First-principles data

OH-terminated m-HfO₂(-111) (terminal OH: 2.3 nm⁻², bridging OH: 2.3 nm⁻²), C atom (bonded to 3 H and C; one of 4 alike) of intact adsorbed SiH2(NEt2)2, surface coverage 0.57 nm⁻² by r²SCAN+rVV10 => bond length C-H 1.09 Å, bond length C-C 1.52 Å, height above the adsorbate-free surface's top heavy atom 1.6 Å
pristine (110) facet of rutile-type TiO₂, C atom (in C6H14N; bonded to H, N and 2 C; one of 2 alike) of the adsorbed product of the step SiH3(NiPr2) → SiH3* + NiPr2*, surface coverage 0.87 nm⁻² by r²SCAN+rVV10 (remark: the product may have lower forms) => bond length C-H 1.09 Å, bond length C-N 1.48 Å, shortest bond length C-C 1.52 Å, longest bond length C-C 1.53 Å, height above the adsorbate-free surface's top heavy atom 2.1 Å
bare Ru(0001), C atom (bonded to H, O and 2 C; C-O 1.42 Å, C-C 1.52 Å) of intact adsorbed Hf(OiPr)4, coverage 0.63 per nm² by r²SCAN+rVV10 => bond length C-H 1.10 Å, height above the adsorbate-free surface's top heavy atom 4.3 Å
bare (0001)-oriented β-Si₃N₄ surface, C atom (in CH3; bonded to 3 H, and to Si of the surface) of the adsorbed product of the step AlMe2(OiPr) → AlMe(OiPr)* + Me*, surface coverage 0.67 nm⁻² by r²SCAN+rVV10 (remark: the surface is metastable, as it has a lower form; the product may have lower forms) => bond length C-H 1.09 Å, bond length C-Si (to the surface) 1.84 Å, height above the adsorbate-free surface's top heavy atom 1.5 Å
clean (10-10) surface of AlN, C atom (in C4H10AlO; bonded to 3 H and C; one of 2 alike) of reacted AlMe2(OiPr) (split into C4H10AlO (on Al and N) and CH3 (on Al)), surface coverage 0.59 nm⁻² by r²SCAN+rVV10 (remark: other products may be lower) => bond length C-H 1.09 Å, bond length C-C 1.51 Å, height above the adsorbate-free surface's top heavy atom 3.2 Å
(101)-oriented α-cristobalite SiO₂ with a single-silanol surface concentration of 4.9 × 10¹⁴ cm⁻², C atom (in C2H4Al; bonded to 2 H, C and Al; one of 2 alike) of the adsorbed product of the step O-AlEt2* → O-Al(CH2CH2)* + C2H6 (earlier: AlEt3 monomer binds at O-H and loses Et as C2H6), surface coverage 0.61 nm⁻² by r²SCAN+rVV10 (remark: the product may have lower forms) => bond length C-H 1.09 Å, bond length C-C 1.62 Å, bond length C-Al 1.89 Å, height above the adsorbate-free surface's top heavy atom 2.6 Å